Simulation summary

compound, case, method, nearest-neighbor Mo-S distance (charge state 0) [angstrom], off-centre displacement of the Mo atom at charge 0 [angstrom], nearest-neighbor Mo-S distance (charge state -2) [angstrom], off-centre displacement of the Mo atom at charge -2 [angstrom]
stibnite Sb2S3, "molybdenum replacing antimony, Wyckoff 4c, CN = 5 (S), d_avg = 2.70 Å", DD-RSH-CAM, 2.43, 0.29, 2.44, 0.28